Computed values

r2SCAN+U+rVV10 gives SnMn5O12 (C2/m) a net magnetic moment μ of 0.83 μ_B/atom.
r²SCAN gives PtCa3NaO6 (R-3c) a nearest-neighbour Pt–O distance of 1.99 angstrom, a nearest-neighbour Na–O distance of 2.34 angstrom and a nearest-neighbour Ca–O distance of 2.37 angstrom.
r²SCAN predicts that Ac3CmZr4O14 (R-3m) has an E_form of -3.74 eV per atom.
r²SCAN predicts that Au6Cu5Hf (Immm) has an E_form of -0.15 eV per atom.
r2SCAN+rVV10 shifted to the HSE06 gap gives In2CdBr2Cl2 (C2/m) an energy at which direct absorption first reaches 1 per micrometre of 3.12 eV, a calculated energy difference ΔE (absorption onset minus band gap) of 0.24 eV, an energy at which direct absorption first reaches 10 per micrometre of 3.43 eV, an absorption coefficient at 589 nm from direct transitions of 0.00 per μm and a photovoltaic efficiency limit of a 0.5 μm film from direct optical transitions of 3.9 %.
r2SCAN + spin-orbit coupling predicts that C7H15NO4 (P21) has a r2SCAN-calculated gap including spin-orbit effects of 5.86 eV.
r²SCAN predicts that Sn4Zr3Sb2 (C2) has an interband ε_2 at 0.5 eV of 61, an interband ε_2 at 0.75 eV of 46, an interband ε_2 at 1 eV of 39, an interband ε_2 at 1.25 eV of 36, an interband ε_2 at 1.5 eV of 32 and an interband ε_2 at 2 eV of 31.
r²SCAN predicts that In3Rh2Mg2 (C2/m) has a nearest-neighbour Rh–In distance of 2.64 angstrom and a nearest-neighbour Mg–Rh distance of 2.80 angstrom.
r2SCAN shifted to the HSE06 gap predicts that SmTbEr2N4 (P2/m) has a refractive index n (λ → ∞) of 3.18, an electronic contribution to the dielectric constant of 10.1, an index of refraction at 589 nm of 2.88, a double refraction at long wavelengths of 0.017, a birefringence (λ = 589 nm) of 0.012 and an energy at which direct absorption first reaches 1 per micrometre of 1.07 eV.
r²SCAN predicts that Rh4Ge3Sb (Pm) has a bare intraband plasma frequency ħω_p of 3.61 eV, a smallest principal Drude plasma energy ħω_p of 1.86 eV, an energy of the lowest-lying plasmon of 19.59 eV, an α_s (opaque sample) of 50 %, a luminous transmittance T_lum for a 10 nm thin film of 21 % and a width of the hyperbolic frequency range of 0.16 eV.
r²SCAN predicts that Ru2V3Nb (Cmmm) has a V_zz(Nb) of -4.99 ×10²¹ V/m², a Nb quadrupolar asymmetry parameter η_Q of 0.55, a Nb quadrupolar coupling magnitude of 38.6 MHz, a position of the highest-frequency peak in the niobium NQR spectrum of 6.27 MHz, a V_zz(Ru) of 4.23 ×10²¹ V/m² and a Ru quadrupolar asymmetry parameter η_Q of 0.17.
r²SCAN gives Cs2TlTaO4 (Imm2) a mean Cs Bader volume of 36.7 Å3, a mean Tl Bader volume of 34.9 Å3, a mean Ta Bader volume of 12.3 Å3 and a mean O Bader volume of 18.9 Å3.